Simulation summary

According to transition-state theory on PBE0-D3(BJ), the gas-phase reaction HfCl3(NMe2) → HfHCl3 + MeN=CH2 (remark: not checked against measurements; the saddle lies below the separated products) has a log10 of the first-order rate coefficient at the high-pressure limit, in s⁻¹, at 200 °C of -8.5, a log10 of the first-order rate coefficient at the high-pressure limit, in s⁻¹, at 300 °C of -4.7 and a log10 of the first-order rate coefficient at the high-pressure limit, in s⁻¹, at 400 °C of -2.0. At the r²SCAN+rVV10 level, the reaction Si2H6(g) → Si2H5* + H* (dissociative adsorption) at the two atoms of one dimer (bare Si and bare Si) on clean Si(001)-(2×1) surface with one Ge substituted just below the reaction site (2.36 nm² cell) shows a zero-point vibrational contribution to the activation energy out of the adsorbed precursor state of -0.02 eV, a zero-point energy correction to the transition-state energy relative to the separated reactants of 0.00 eV, a zero-point energy correction to the adsorption energy before reaction of 0.02 eV and a difference in zero-point energy between the product and the separated reactants (product minus reactants) of 0.04 eV. According to rev-vdW-DF2//r²SCAN+rVV10, the reaction Ru(tmm)(CO)3 → Ru(tmm)(CO)2* + CO (Ru(tmm)(CO)3 = tricarbonyl(trimethylenemethane)ruthenium) at a full inhibitor layer of trichloro(propyl)silane (bound by Si(nPr)Cl3 + H* → SiC3H7Cl2* + HCl; 2.6 per nm²), less one molecule per cell, on amorphous Si3N4 with 4.3 NH2 and 4.3 NH per nm² (1.16 nm² cell) (remark: not checked against measurements; its edge-sharing tetrahedra may be unusually reactive; one patch of a glass that a learned potential made; the slab has a lower form) has an energy change of reaction from isolated reactants to adsorbed products of 1.46 eV and a ΔE, separated reactants → separated products of 1.58 eV. At the ωB97M-V/SMD//B3LYP-D4 level, intermediate IM2 in the Si-C bond-breaking reaction of HF₂⁻(aq) with the SiCN model cluster Si(NH₂)₃-CH₂SiH₃ (3 further explicit waters, etchant at 1 mol/L, associative path; at this point: adduct) shows a Wiberg bond index of the Si–C bond to the leaving group of 0.68, a net atomic charge of the silicon centre from intrinsic atomic orbitals of 1.69 e and a partial charge on the leaving carbon from intrinsic atomic orbital analysis of -1.09 e. According to binary-encounter-Bethe (BEB) theory on Hartree-Fock orbitals with an ωB97M-V threshold, gaseous BO2 (name: boron dioxide) (remark: not checked against measurements) has a maximum total electron-impact ionization cross section of 3.72 Å² and an electron energy E_max at peak ionization cross section of 102 eV. According to transition-state theory with Eckart tunneling on PW6B95-D3(BJ)//ωB97X-D3(BJ), the gas-phase protolysis Rh(CH2CHCH2)3 + HI → Rh(CH2CHCH2)2I + CH3CHCH2 (remark: the same calculation in ωB97M-V missed its lab check on rates) has a base-10 logarithm of the limiting high-pressure rate constant k∞ in cm³ molecule⁻¹ s⁻¹ at 100 °C of -17.2, a base-10 logarithm of the limiting high-pressure rate constant k∞ in cm³ molecule⁻¹ s⁻¹ at 200 °C of -16.6, a base-10 logarithm of the limiting high-pressure rate constant k∞ in cm³ molecule⁻¹ s⁻¹ at 300 °C of -16.1 and a base-10 logarithm of the limiting high-pressure rate constant k∞ in cm³ molecule⁻¹ s⁻¹ at 400 °C of -15.7. At the ωB97M-V//ωB97X-D3(BJ) level, the gas-phase dissociative ionization e⁻ + SnMe2(OMe)2 → SnMe2(OMe)⁺ + OCH3 + 2 e⁻ (remark: not checked against measurements) shows a thermochemical threshold at 0 K of 9.95 eV. According to B2GP-PLYP-D3(BJ)//ωB97X-D3(BJ), the gas-phase ion-pair formation e⁻ + dmap → (CH3)2NCH2CHO⁺ + CH3⁻ + e⁻ (parent molecule: 1-dimethylamino-2-propoxyl radical) (remark: not checked against measurements) has a thermochemical threshold at 0 K of 8.16 eV. According to r²SCAN+rVV10, the clean NiAl(110) surface after uptake of 8.7 F atoms/nm² (0.92 nm² cell) (remark: a rebuilt layer, which a real surface needn't reach) has a mean net atomic charge (Bader) of added F with 2 Al neighbors of -0.95 e and a mean F-Al bond distance for added F coordinated to 2 Al of 1.838 angstrom. At the RPBE on r²SCAN geometries level, an Cu atom inserted into amorphous Ta₃₉Al₁₄N₄₇ (relaxed from the largest voids, mean over sites) (remark: the same calculation in r2SCAN missed its lab check; a learned potential made the glass; single hops understate the barrier to diffusion) shows a migration barrier of the lowest-energy single hop, relative to its starting site of 1.10 eV and an E_sol(TS) of the lowest-barrier hop, ref. bulk Cu of 2.56 eV. At the r²SCAN+rVV10//rev-vdW-DF2 level, Al(CH3CH(CH2)CH3)2(iPr-amd) adsorbed on Al/Co-terminated CoAl(110) (iPr-amd: N,N'-diisopropylacetamidinate) (remark: the same calculation in rev-vdW-DF2 missed its lab check; the slab's lower magnetic state isn't used) shows an adsorption energy E_ads (negative = bound) of -1.90 eV and a ΔEf [Al(s), CH₄(g), NH₃(g), H₂(g) reference] of 10.12 eV. According to RPBE//rev-vdW-DF2, the reaction Ru(C6H6)(chd)(g) + 5 H2(g) → Ru(s) + 6 C2H4(g) (chd: 1,3-cyclohexadiene) (remark: this method missed its lab check, putting depositions too far uphill) has a reaction energy (electronic) of -0.78 eV, a Gibbs free energy change at 200 °C for gaseous reactants and products each at 1 bar of -1.26 eV, a Gibbs free energy change at 300 °C for gaseous reactants and products each at 1 bar of -1.48 eV and a Gibbs free energy change at 400 °C for gaseous reactants and products each at 1 bar of -1.68 eV. According to r2SCAN meta-GGA, a Zn atom (bonded to 4 O; 1.94 Å from the defect) at an O vacancy (charge +2; the missing O was bonded to 2 Ga and 1 Zn; nearest metals Ga at 1.6 Å, Zn at 1.9 Å, Zn at 2.5 Å, Ga at 2.8 Å and Zn at 3.1 Å) in amorphous InGaZnO4 (remark: not checked against measurements; a learned potential made the glass; includes a lasting rearrangement of the glass; without the cell's charged background, about 0.2 eV higher per unit of positive charge; with the core hole its sign may differ) has a Zn 1s XPS binding energy shift (initial-state approximation) referenced to the mean of all Zn sites in the defect-free film of 0.67 eV and an initial-state contribution to the Zn 1s binding energy shift, referenced to the same atom with no defect present of 0.46 eV. According to transition-state theory on optB88-vdW//r²SCAN+rVV10, the reaction Ru(dmbd)(CO)3 → Ru(dmbd)(CO)2* + CO* (Ru(dmbd)(CO)3 = tricarbonyl(2,3-dimethylbutadiene)ruthenium) at a full inhibitor layer of ethanol (bound by EtOH → C2H5O* + ½ H2; 6.7 per nm²), less one molecule per cell, on bare TiN(100) surface (1.78 nm² cell, gas at 10 Pa) (remark: not checked against measurements; its electronic state is in doubt; with estimated vibrations) has an Arrhenius activation energy of the reaction from the adsorbed state at 250 °C of 1.87 eV, a log10 k_fwd (k_fwd in s⁻¹, adsorbed reactant) at 250 °C of -6.2 and a lg(rf / s⁻¹) per site, reverse reaction excluded, T = 250 °C of -14.1. According to HSE06 on r²SCAN+rVV10 geometries, an unsupported 6-cation-layer (101) slab cleaved from ferroelectric o-HfO₂ (Pca21) (polar axis c, 1×2 cell, with 1 × (O²⁻ added on the positive face and O²⁻ taken off on the negative face) per 73 Å² cell) (remark: not checked against measurements; the k-mesh can miss a band edge) has an electron affinity (EA) based on the bulk conduction band edge, on the face with positive polarisation charge of 1.68 eV and an EA (bulk band edge, negative polar face) of 1.37 eV. At the transition-state theory on optB88-vdW//r²SCAN+rVV10 (no better than guessing on published processes) level, the initial uptake of tricarbonyl(2,3-dimethylbutadiene)ruthenium after the inhibitor trimethoxy(propyl)silane (100 Pa; a full layer wherever it stays) on bare Ru(0001) vs. a-SiO₂ (4.1 OH/nm²) (precursor at 10 Pa) (remark: r2SCAN+rVV10 missed its lab check on sticking probabilities; first steps on ideal surfaces, not a film's selectivity; one patch of a glass that a learned potential made; the slab has a lower form; this approach missed its lab check on selectivity; uptake on Ru(0001) may be too high) shows a log10 of the Ru(0001)/SiO₂ uptake rate ratio at 250 °C of 3.8 and a log10 of the Ru(0001)/SiO₂ uptake rate ratio at 350 °C of 3.3.